## gaseous PCl3, name: phosphorus trichloride
PBE0-D3(BJ)//ωB97X-D3(BJ) results
vertical ionization energy: 10.27 eV

## clean β-Si$_3$N$_4$(0001) surface, band of the rock of CH3 bonded to C (mixed with the rock of CH3 bonded to N; rock of CH2 bonded to C and N; the highest in wavenumber of 4 such; 2 modes per cell) at the reacting site after the step Hf(NEtMe)4 → Hf(NEtMe)3* + NEtMe*, 1.5 nm² cell
rev-vdW-DF2 results
remark: such values missed their lab check in r2SCAN+rVV10; the product may have lower forms
harmonic wavenumber (intensity-weighted mean): 1184 cm-1

## t-tellurium, interstitial magnesium
r²SCAN+rVV10 with HSE06 band edges results
remark: an unsure finite-size correction; a lower state may be missing; spin-orbit coupling matters here, and is left out; this method missed its lab check
transition level above valence band (+2/0): 0.58 eV
transition level below conduction band (+2/0): 0.03 eV

## gas-phase dissociation OEt → C2H5 + O, parent molecule: ethoxyl radical
PBE0-D3(BJ)//ωB97X-D3(BJ) results
remark: not checked against measurements; a structure keeps a stray imaginary mode
bond dissociation energy at 0 K: 3.99 eV

## a single Pt adatom at a close-packed step of Cu(100)
transition-state theory on RPBE with r²SCAN+rVV10's prefactor results
remark: the same calculation in r2SCAN+rVV10 missed its lab check on barriers
rate per path of descending the step by a hop (25 °C): 1.2e-10 s⁻¹
rate per path of descending the step by a hop (100 °C): 3.7e-06 s⁻¹
rate per path of descending the step by a hop (250 °C): 0.48 s⁻¹
rate per path of descending the step by a hop (400 °C): 330 s⁻¹

## molybdenum disilicide, [1$\bar{1}$1] step on the (110) surface, C11b structure, unreconstructed, one layer high, from the vicinal (2 1 -1) surface with terraces 5.9 Å wide, second lowest-energy edge termination in PBEsol at midway chemical potentials, whose least coordinated atom is Si with 5 neighbours, with 1 more Si atom per period than the crystal and its terraces would have
LDA on rescaled PBEsol geometries results
remark: the same calculation in r2SCAN+rVV10 missed its lab check
step formation energy per period (chemical potentials midway between the pure elements' limits): 830 meV
step formation energy per length (chemical potentials midway between the pure elements' limits): 184.6 meV/Å
step formation energy per period (Mo-rich, at pure Mo's chemical potential): 1266 meV
step formation energy per period (Si-rich, at pure Si's chemical potential): 394 meV

## amorphous In-Ga-Zn oxide (In:Ga:Zn = 1:2:1), Ga atom (neighbours O at 1.79, 1.83, 1.88 and 1.90 Å; nearest metal In at 2.91 Å), defect-free, quenched sample 3
DFT (r2SCAN) results
remark: not checked against measurements; a learned potential made the glass
initial-state Ga 1s binding-energy shift (relative to its element's mean in the defect-free film): 0.00 eV

## a-InGaZnO (In:Ga:Zn = 5:1:3), O atom (neighbours Ga at 1.82 Å (which has 3 O), In at 2.08 Å (5 O), In at 2.19 Å (6 O); 2.92 Å from the defect) at an O vacancy (charge +1; the missing O was bonded to 1 In, 1 Ga and 1 Zn; nearest metals Ga at 1.6 Å, Zn at 1.7 Å, In at 2.3 Å, Zn at 3.4 Å and In at 3.5 Å)
HSE06 on r²SCAN geometries results
remark: not checked against measurements; a learned potential made the glass; it may ionize in a larger cell; this form is never the stable one in HSE06
isotropic ¹⁷O hyperfine coupling: -55.8 MHz
principal ¹⁷O hyperfine value (smallest in size): -43.5 MHz
principal ¹⁷O hyperfine value (middle in size): -44.2 MHz
principal ¹⁷O hyperfine value (largest in size): -79.7 MHz

## F on O's site in a stack of monoclinic HfO$_2$(010) between TiN(001) electrodes, 2.1 Å from the electrode's outer plane at interface 1, at a site bonded to 3 Hf + 1 Ti, 9.4×10¹³ per cm²
DFT (PBEsol) results
remark: one site in one model; includes another atom's leaving its site
number of Bader electrons that the electrode gains from the defect: 0.49
Bader charge of the F atom: -0.77 e

## reduced-density amorphous InGaZnO$_4$ (ρ = 5.24 g cm⁻³), Ga atom (bonded to 4 O; 3.80 Å from the defect) at interstitial H (charge -1; as a hydroxyl; nearest metals Ga at 2.5 Å, In at 2.6 Å, Zn at 2.8 Å, In at 3.0 Å and In at 3.1 Å)
DFT (r2SCAN) results
remark: not checked against measurements; a learned potential made the glass; metals trap two of the electrons, and in HSE06 such forms are almost never as stable as charge +1; without the cell's charged background, about 0.2 eV higher per unit of positive charge; with the core hole its sign may differ
initial-state Ga 1s binding-energy shift (relative to its element's mean in the defect-free film): 0.14 eV
initial-state Ga 1s binding-energy shift (relative to the same atom without the defect): 0.10 eV

## baddeleyite (zirconium oxide), zirconium self-interstitial, charge +1, spin 1/2, about C1 symmetry, nucleus: Zr with 7 O at 2.06 to 2.33 Å and 1 Zr at 2.57 Å, 2.57 Å from the atom with the most spin
PBEsol on HSE06 geometries results
net spin on the atom (in its Voronoi cell): 0.057 electrons

## magnesia [Fm$\bar{3}$m], in tension along [110], other stresses relaxed
RPBE results
remark: not checked against measurements; in r2SCAN an instability sets in before the peak
engineering tensile strain at the peak stress: 25 %

## amorphous SiO$_2$ surface bearing 4.1 OH groups per nm², reaction [C2H3O2]* + Mo(CO)6 → [C2H3O2]Mo(CO)5* + CO at a full inhibitor layer of acetic acid (bound by AcOH + OH* → C2H3O2* + H2O; 3.4 per nm²), less one molecule per cell,, 1.45 nm² cell
r²SCAN+rVV10 results
remark: one patch of a glass that a learned potential made; the slab has a lower form
reacting Mo-O distance at the transition state: 2.64 Å
reacting Mo-C distance at the transition state: 2.84 Å

## amorphous In-Ga-Zn oxide (In:Ga:Zn = 4:2:3), O atom (bonded to 4 In at 2.09 to 2.39 Å), defect-free, quenched sample 3
r²SCAN with semicore states results
remark: such values missed their lab check; a learned potential made the glass
quadrupole coupling C_Q of ¹⁷O: 2.01 MHz

## gas-phase reaction Pb(OtBu)2 → Pb(OH)(OtBu) + Me2C=CH2
transition-state theory on CCSD(T)//PBE0-D3(BJ) results
remark: not checked against measurements
log10 of the high-pressure rate constant in s⁻¹ (200 °C): -13.7
log10 of the high-pressure rate constant in s⁻¹ (300 °C): -8.9
log10 of the high-pressure rate constant in s⁻¹ (400 °C): -5.5

## isolated neutral Na–Te diatomic system, lowest electronic state found
scalar-relativistic r²SCAN results
highest occupied orbital energy (1.3 Å apart): -4.91 eV
highest occupied orbital energy (1.4 Å apart): -4.91 eV
highest occupied orbital energy (1.5 Å apart): -4.95 eV
highest occupied orbital energy (1.6 Å apart): -5.06 eV
highest occupied orbital energy (1.8 Å apart): -4.98 eV
highest occupied orbital energy (2 Å apart): -4.72 eV

## amorphous Al$_2$O$_3$ bearing 7.2 OH groups per square nanometer, C atom (bonded to 3 H and O) of intact adsorbed SiMe3(OMe), coverage 0.90 per nm²
HSE06 ΔSCF on r²SCAN+rVV10 geometries results
remark: its lab check passed, but had no case like this; one small patch, and a learned potential made the glass; the surface is metastable, as it has a lower form
core-level C 1s binding energy (from the vacuum level of the adsorbate-free surface, calibrated to one measured line): 292.23 eV

## non-crystalline In-Ga oxide of metal composition In:Ga = 3:1, O atom (bonded to 2 In and 1 Ga; 2.44 Å from the defect) at an O vacancy holding two H (charge 0; as two H on metals; the missing O was bonded to 1 In and 2 Ga; nearest metals Ga at 1.8 Å, In at 2.2 Å, Ga at 2.5 Å, Ga at 2.9 Å and Ga at 3.5 Å)
LAK on r²SCAN geometries results
remark: such values missed their lab check; a learned potential made the glass
quadrupole coupling C_Q of ¹⁷O: 4.23 MHz

## reactant complex of the gas-phase oxidative addition Ir(EtCp) + NH3 → IrH(EtCp)(NH2), triplet
ωB97X-D3(BJ) results
entropy at 298 K and 1 bar relative to the separated reactants: -144.4 J/(mol K)
total Hirshfeld charge on the first reactant's atoms: -0.27 e
net spin population on the first reactant's atoms: 1.92

## the gas-phase dissociative ionization e⁻ + TeMe(SH) → Te(SH)⁺ + CH3 + 2 e⁻
PBE0-D3(BJ)//ωB97X-D3(BJ) results
remark: not checked against measurements; a ground state's spin is unsure
thermochemical threshold energy at 0 K: 10.65 eV

## the gas-phase dissociative electron attachment e⁻ + Si(NEtMe)(OMe)3 → Si(OMe)3 + NEtMe⁻
B2GP-PLYP-D3(BJ)//ωB97X-D3(BJ) results
remark: not checked against measurements
thermochemical threshold energy at 0 K: 3.77 eV

## the reaction SiHN(C(CH3)(NCH3))(CH3)* → SiN(C(CH3)(NCH3))(CH3)* + H* on Si-terminated IrSi(011) (axes b < a < c)
harmonic transition-state theory on RPBE//rev-vdW-DF2 results
log10 of the forward rate constant in s⁻¹ (200 °C): 8.5
log10 of the forward rate constant in s⁻¹ (300 °C): 9.3
log10 of the forward rate constant in s⁻¹ (400 °C): 9.9
log10 of the backward rate constant in s⁻¹ (300 °C, per site at unit coverages): 6.4

## gas-phase dissociative ionization e⁻ + RuMeCl → RuCl⁺ + CH3 + 2 e⁻
PBE0-D3(BJ)//ωB97X-D3(BJ) results
remark: not checked against measurements; a ground state's spin is unsure
thermochemical threshold energy at 0 K: 10.38 eV

## clean Si0.25Ge0.75(001)-2×1, band of the antisymmetric Si-H stretch of SiH3 bonded to Si (one mode per cell) at the reacting site after the step SiH4(g) → SiH3* + H* (at the two atoms of one dimer (bare Si and bare Si)), 2.5 nm² cell
r²SCAN+rVV10 results
remark: the product may have lower forms
mean length of the stretching bonds: 1.486 Å
Cartesian force constant between the bond's two atoms (along the bond): 16.6 eV/Å²